When Mg4PbSiO8 (space group F-43m) is calculated with PBEsol+U, the me* is 0.24 m0.
We ran AM05 on MgCoO2 (space group P4/mmm) and found that its calculated band gap is 0.0 eV.
We ran PBEsol+D3(BJ) on ordered Mg0.5Zn0.5O (space group P3m1) (biaxial ε∥ = -2.25%, (0001) plane) and found that its elastic strain energy is 7.179 meV per atom and its mean in-plane stress (negative in compression) is -4.357 GPa.
When a sheet of SnGeSb4Te8 (uniaxial Δa/a0 = +2% at fixed transverse dimensions, with a the shortest lattice vector) is calculated with HSE03, the calculated minimum direct energy gap is 0.965 eV.
When HgCdSe2 (space group P3m1) is calculated with PBEsol (remark: without LO-TO splitting), the highest phonon wavenumber at q = 0 (without LO–TO splitting) is 182 cm^-1.
When Lu3In2N5 (space group C2/m) is calculated with PBEsol (remark: doubtful: it includes the strain energy of another functional's geometry), the heat of formation is -1.3 eV/atom.
We ran SevenNet-l3i5 (machine-learned potential) on As2TaNb3Ge4Sb2 (space group I4mm) and found that its volume is 18 Å^3/atom.
We ran PBEsol+D3(BJ) on Bi4Te3SSe2 (space group Pm) (ε_[001] = -3%, uniaxial) and found that its calculated minimum direct energy gap is 0.468 eV.